Crystal	Symmetry	System	Method	Remark	Result
InGaZnO4	P2/m	Ga on Zn's site next to interstitial O, Ga and Zn ordered in rows, charge -1, on the O site with 2 Ga at 1.89 to 1.90 Å and 2 Zn at 1.99 to 2.34 Å, atom: Ga with 6 O at 1.82 to 2.30 Å, part of the defect	PBEsol ΔSCF on r²SCAN geometries	such values missed their lab check, which had only other elements	core-level Ga 2p binding-energy shift (relative to the perfect crystal) -1.07 eV
amorphous multicomponent oxide with In, Ga and Zn cations in a mole ratio of 1:2:1	-	Ga atom (neighbours O at 1.83, 1.87, 1.99 and 2.12 Å; H at 1.65 Å; nearest metal Zn at 2.72 Å; 1.65 Å from the defect) at interstitial H (charge -1; as H on metal; nearest metals Ga at 1.7 Å, In at 2.1 Å, In at 2.4 Å, Zn at 2.8 Å and In at 3.0 Å)	LAK ΔSCF on r²SCAN geometries	not checked against measurements; a learned potential made the glass; usually not the lowest form at this charge; includes a lasting rearrangement of the glass; without the cell's charged background, about 0.2 eV higher per unit of positive charge	core-level Ga 2p binding-energy shift (relative to its element's mean in the defect-free film) -0.35 eV
amorphous ternary oxide containing gallium and zinc in a mole ratio of 5 to 1	-	Ga atom (with a share of the trapped electrons; neighbours O at 1.97, 1.98, 1.99 and 2.05 Å; nearest metal Ga at 2.64 Å; 1.64 Å from the defect) at an O vacancy (charge 0; the missing O was bonded to 3 Ga; nearest metals Ga at 1.6 Å, Ga at 1.6 Å, Ga at 2.3 Å, Ga at 3.3 Å and Ga at 3.7 Å)	r²SCAN ΔSCF	not checked against measurements; a learned potential made the glass	core-level Ga 2p binding-energy shift (relative to its element's mean in the defect-free film) -0.08 eV
amorphous multicomponent oxide with In, Ga and Zn cations in a mole ratio of 2:1:1	-	random atom, undefected	LAK ΔSCF on r²SCAN geometries	not checked against measurements; a learned potential made the glass	core-level Ga 2p binding-energy shift (relative to its element's mean in the defect-free film, mean over 14 sites) -0.05 eV; core-level Ga 2p binding-energy shift (relative to its element's mean in the defect-free film, lowest of 14 sites) -0.35 eV; core-level Ga 2p binding-energy shift (relative to its element's mean in the defect-free film, highest of 14 sites) 0.44 eV; scatter (1σ) of the core-level Ga 2p binding-energy shift (over 14 sites) 0.24 eV; core-level Ga 2p binding-energy shift (relative to its element's mean in the defect-free film, mean over the 8 sites where it's bonded to 4 O) -0.07 eV; core-level Ga 2p binding-energy shift (relative to its element's mean in the defect-free film, mean over the 5 sites where it's bonded to 5 O) 0.00 eV